CaYPt₂(110) surface (P4/mmm, No. 123), t_film = 4.9 Å
functional: r2SCAN
mean nearest-neighbour distance: 2.801 Å
slab thickness between the outermost nuclei: 2.609 Å
closest atom–atom distance: 2.759 Å

AgAs₂(001) surface (P2₁/c, No. 14), t_film = 7.7 Å
functional: r2SCAN
mean nearest-neighbour distance: 2.447 Å
slab thickness between the outermost nuclei: 6.658 Å
closest atom–atom distance: 2.299 Å

Sc2Au4ZnGa (R-3m), (10-10) surface, 6.6 Å film
functional: r2SCAN
mean nearest-neighbour distance: 2.682 Å
slab thickness between the outermost nuclei: 5.569 Å
closest atom–atom distance: 2.595 Å

Mn₂Rh₃Ge(010) surface (Cmmm, No. 65), t_film = 19.2 Å
functional: PBEsol
mean nearest-neighbour distance: 2.538 Å
slab thickness between the outermost nuclei: 17.17 Å
closest atom–atom distance: 2.449 Å

AgP₂BiSe₆ (R3̄, No. 148), 2D form, 2-layer
functional: r²SCAN+D3(BJ)
mean nearest-neighbour distance: 2.325 Å
height difference Δz between the highest and lowest atoms: 10.31 Å
average interlayer spacing: 6.754 Å

Cu₃In(0001) surface (P6₃/mmc, No. 194), t_film = 6.4 Å
functional: r2SCAN
mean nearest-neighbour distance: 2.610 Å
slab thickness between the outermost nuclei: 4.791 Å
closest atom–atom distance: 2.574 Å

YSc₃Ni₄(101̄0) surface (R3̄m, No. 166), t_film = 3.8 Å
functional: r2SCAN
mean nearest-neighbour distance: 2.466 Å
slab thickness between the outermost nuclei: 3.037 Å
closest atom–atom distance: 2.365 Å

Fe5Ir (P4/mmm), (101) surface, 8.0 Å film
functional: r2SCAN
mean nearest-neighbour distance: 2.468 Å
slab thickness between the outermost nuclei: 7.191 Å
closest atom–atom distance: 2.388 Å

Co₂NiAgAl₄(100) surface (Cmmm, No. 65), t_film = 6.0 Å
functional: r2SCAN
mean nearest-neighbour distance: 2.422 Å
slab thickness between the outermost nuclei: 5.344 Å
closest atom–atom distance: 2.342 Å

La₆Al₇(101̄1) surface (R3̄m, No. 166), t_film = 14.9 Å
functional: r2SCAN
mean nearest-neighbour distance: 3.010 Å
slab thickness between the outermost nuclei: 14.39 Å
closest atom–atom distance: 2.790 Å

Ga₂I₃(100) surface (P2₁/c, No. 14), t_film = 12.8 Å
functional: PBEsol
mean nearest-neighbour distance: 2.672 Å
slab thickness between the outermost nuclei: 11.58 Å
closest atom–atom distance: 2.387 Å

NbRh(100) surface (Pmma, No. 51), t_film = 6.8 Å
functional: r2SCAN
mean nearest-neighbour distance: 2.680 Å
slab thickness between the outermost nuclei: 4.434 Å
closest atom–atom distance: 2.666 Å

Pb₄SnSe₂Te₃(010) surface (Imm2, No. 44), t_film = 12.6 Å
functional: HSE06
mean nearest-neighbour distance: 2.939 Å
slab thickness between the outermost nuclei: 10.25 Å
closest atom–atom distance: 2.693 Å

VPt (P4/mmm), (101) surface, 19.8 Å film
functional: r2SCAN
mean nearest-neighbour distance: 2.652 Å
slab thickness between the outermost nuclei: 17.62 Å
closest atom–atom distance: 2.608 Å

MnSe (P63/mmc), (11-20) surface, 3.8 Å film
functional: PBEsol
remark: not the ground state
mean nearest-neighbour distance: 2.493 Å
slab thickness between the outermost nuclei: 2.502 Å
closest atom–atom distance: 2.493 Å

Fe₅Ni(010) surface (C2/m, No. 12), t_film = 14.6 Å
functional: PBEsol
remark: not the ground state; doubtful
mean nearest-neighbour distance: 2.410 Å
slab thickness between the outermost nuclei: 13.70 Å
closest atom–atom distance: 2.393 Å

Zr2ZnAl (Amm2), (010) surface, 5.0 Å film
functional: r2SCAN
mean nearest-neighbour distance: 2.666 Å
slab thickness between the outermost nuclei: 3.025 Å
closest atom–atom distance: 2.517 Å

ordered Hf₀.₅Ti₀.₅B₂(100) surface (I4̄m2, No. 119), t_film = 9.5 Å
functional: r2SCAN
mean nearest-neighbour distance: 1.961 Å
slab thickness between the outermost nuclei: 8.204 Å
closest atom–atom distance: 1.702 Å

ordered GaTe₀.₅S₀.₅ (P6₃mc, No. 186), 2D form, 2-layer
functional: r²SCAN+D3(BJ)
mean nearest-neighbour distance: 2.462 Å
height difference Δz between the highest and lowest atoms: 12.86 Å
average interlayer spacing: 8.126 Å

LaRhP(112̄0) surface (P6₃/mmc, No. 194), t_film = 6.1 Å
functional: r2SCAN
mean nearest-neighbour distance: 2.545 Å
slab thickness between the outermost nuclei: 4.137 Å
closest atom–atom distance: 2.220 Å

Pd₂Ni(100) surface (I4/mmm, No. 139), t_film = 6.8 Å
functional: r2SCAN
mean nearest-neighbour distance: 2.511 Å
slab thickness between the outermost nuclei: 5.369 Å
closest atom–atom distance: 2.487 Å

LaRhAsF(101) surface (P4/nmm, No. 129), t_film = 10.9 Å
functional: r2SCAN
mean nearest-neighbour distance: 2.460 Å
slab thickness between the outermost nuclei: 10.38 Å
closest atom–atom distance: 2.318 Å

CsTiTe2 (C2/c), (001) surface, 5.9 Å film
functional: HSE06
mean nearest-neighbour distance: 2.924 Å
slab thickness between the outermost nuclei: 4.639 Å
closest atom–atom distance: 2.513 Å

Ag₂CdSiS₂Se₂(110) surface (Fmm2, No. 42), t_film = 8.5 Å
functional: HSE06
mean nearest-neighbour distance: 2.297 Å
slab thickness between the outermost nuclei: 9.388 Å
closest atom–atom distance: 2.092 Å

Hf5Ru4Co (P4/mmm), (101) surface, 12.5 Å film
functional: r2SCAN
mean nearest-neighbour distance: 2.640 Å
slab thickness between the outermost nuclei: 11.62 Å
closest atom–atom distance: 2.429 Å

Ta₄TiC₅(010) surface (Immm, No. 71), t_film = 8.8 Å
functional: r2SCAN
mean nearest-neighbour distance: 2.131 Å
slab thickness between the outermost nuclei: 6.778 Å
closest atom–atom distance: 2.039 Å

CdHgSSe(100) surface (Pmn2₁, No. 31), t_film = 10.6 Å
functional: HSE06
mean nearest-neighbour distance: 2.538 Å
slab thickness between the outermost nuclei: 8.991 Å
closest atom–atom distance: 2.456 Å

Ti₂Co₂Pd(101) surface (P4/mbm, No. 127), t_film = 9.3 Å
functional: r2SCAN
mean nearest-neighbour distance: 2.393 Å
slab thickness between the outermost nuclei: 8.629 Å
closest atom–atom distance: 2.231 Å

Mg₃Sc₃Pd₂Au, (101̄0)-oriented film, slab thickness of about 12 Å, indexed in the ordered cell, Mg atoms nearest the surface replaced with Ca
functional: PBEsol
mean nearest-neighbour distance: 2.689 Å
height difference Δz between the highest and lowest atoms: 11.10 Å
distance from a substituted site to the nearest host atom in the film: 2.727 Å

Sc₅Pd₄Al(110) surface (P4/mmm, No. 123), t_film = 4.6 Å
functional: r2SCAN
mean nearest-neighbour distance: 2.666 Å
slab thickness between the outermost nuclei: 2.491 Å
closest atom–atom distance: 2.632 Å

SrIr2Si2, (100) film, about 8 Å thick (on the ordered crystal's own axes), with Ni for the outermost Ir
functional: PBEsol
mean nearest-neighbour distance: 2.522 Å
height difference Δz between the highest and lowest atoms: 6.554 Å
distance from a substituted site to the nearest host atom in the film: 2.327 Å

SrN(001) surface (C2/m, No. 12), t_film = 6.6 Å
functional: r2SCAN
mean nearest-neighbour distance: 2.154 Å
slab thickness between the outermost nuclei: 4.997 Å
closest atom–atom distance: 1.216 Å